crystal, space group, functional, remark, calculated E_gap [eV]
LiErO2, P21/c, DFT-HSE06, 4f levels left out, 5.80
Mn2Si2O7, C2/m, DFT-HSE06, -, 3.47
RbLiLa2O4, Cmcm, DFT-r2SCAN, -, 3.72
Pd2TeSe3, C2/m, DFT-HSE06, -, 0.00
SrHgF4, P4/mmm, DFT-HSE06, -, 4.30
CoSb2-type iridium dinitride, -, DFT-HSE06, -, 1.15
pyrochlore Sn2Ta2O7, -, DFT-HSE06, -, 2.31
CaScS2F, P4/nmm, DFT-HSE06, -, 1.02
Sc2TiPtN, P4/mmm, DFT-r2SCAN, -, 0.00
Ba2InGeTe5, Cmc21, r2SCAN+rVV10, -, 0.00
SrBi6V4O20, P-1, GW (G0W0@r2SCAN), -, 4.53
K14Fe4O13, P21/c, DFT-HSE06, -, 3.41